Task: estimate the SCC-DFTB+LJ (tight binding) result for C18H14O2S2 [P-1] (at 2 GPa) (remark: doubtful).
Answer: CBM effective mass 3.31 mₑ

Task: estimate the PBE0 result for rutile SnO₂ (on the lattice of ZrO2).
Answer: computed direct gap E_g,dir 3.006 eV
As measured, SnO2 (P42/mnm) has a band gap of 3.6 eV (n-type).

Q: What does rev-vdW-DF2 give for CHN [#107] (at 2 GPa)?
A: The computed VBM–CBM gap is 6.00 eV.

Q: What does LDA+SOC give for Mn₄C [#221] (remark: doubtful: the cells may be in different spin or electronic states, so their differences needn't come from the stated change)?
A: The average DOS within approximately ±0.2 eV of the Fermi level is 1.070 states/eV per atom, the largest on-site spin moment is 3.489 μ_B and the largest absolute orbital contribution to an atom's magnetic moment is 0.031 μ_B.

Task: estimate the TASK result for Rb₂AgAuH₆ [#139].
Answer: direction-averaged hole mass m_h (harmonic mean) 0.355 mₑ

Q: What does DFT-r2SCAN give for Ag₈Sn₂Sb [#12]?
A: The lattice constant a is 6.991 Å, the b lattice parameter is 13.10 Å, the lattice parameter c is 5.314 Å, the density is 8.967 g/cm^3, the nearest-neighbor distance averaged over all atoms is 2.813 Å and the lattice angle β of the conventional cell is 111.6 degrees.

Task: estimate the DFT-r2SCAN result for BaYPdNiO5 [P4mm] (at 5 GPa).
Answer: average DOS within approximately ±0.2 eV of the Fermi level 0.259 states/eV per atom

Task: estimate the SCAN+rVV10 result for PbMg2Se2Te [P3m1].
Answer: direction-averaged hole mass m_h (harmonic mean) 0.369 mₑ